TASK predicts that a 2D slab of hexagonal ZrSe2 (space group P63mc, #186) (2 ML) has a hole mass (harmonic mean over directions) of 0.228 m_e.

MS0 predicts that tetragonal In2GaAl2Sb5 (space group I-4m2, #119) has a hole mass (harmonic mean over directions) of 0.096 m_e.

DFT (PBEsol) predicts that MgHgZn6SeSTe6 (space group Cm) has a hole mass (harmonic mean over directions) of 0.192 m_e and an energy of mixing from Mg2Zn6SeSTe6 and Hg2Zn6SeSTe6 in the Cm structure of -2.189 meV/atom.

DFT (PBEsol) predicts that rhombohedral KRhTe2 (space group R3m, #160) has a hole mass (harmonic mean over directions) of 0.566 m_e, a shear modulus (Hill average) of 23.06 GPa, a Young's modulus (Hill average) of 59.12 GPa, an elastic constant C11 of 95.83 GPa and an elastic constant C12 of 36.33 GPa.

r2SCAN+rVV10 predicts that monoclinic Ca4HfPtO8 (space group P2/m, #10) (remark: doubtful) has a hole mass (harmonic mean over directions) of 4.282 m_e.

DFT (r2SCAN) gives Sr2Bi2O2Te3 (space group C2/m) (remark: doubtful) a hole mass (harmonic mean over directions) of 0.278 m_e.

DFT (PBEsol) predicts that InAl4PSb4 (space group I-4) has a hole mass (harmonic mean over directions) of 0.198 m_e, a shear modulus (Hill average) of 29.55 GPa, a Young's modulus (Hill average) of 75.53 GPa, an elastic constant C11 of 89.92 GPa and an elastic constant C12 of 36.86 GPa.

DFT-LDA gives a 2D slab of monoclinic BiSb5SeTe8 (space group Cm, #8) (1-layer) a hole mass (harmonic mean over directions) of 0.524 m_e.